Computed values

compound; space group; theory; remark; mean electron effective mass [m_e]
HgGaTeI; P3m1; r²SCAN+rVV10; doubtful; 0.27
Cu2ScAlSe4; Fmm2; DFT-PBEsol; -; 0.93
Ga5PAs3Sb; Imm2; r²SCAN+D3(BJ); -; 0.06
TlSbF₆; C2/m; HSE12s; doubtful; 0.90
RbGaSbH; P3m1; r²SCAN+D4; -; 0.08
Ba₃SrMg₂S₄Br₄; Amm2; AM05; -; 0.57
calcium zinc oxide CaZnO₂; Pmmn; r²SCAN+rVV10; -; 0.33
Zn₂GeTe₄; I-42m; r²SCAN+SOC; -; 0.51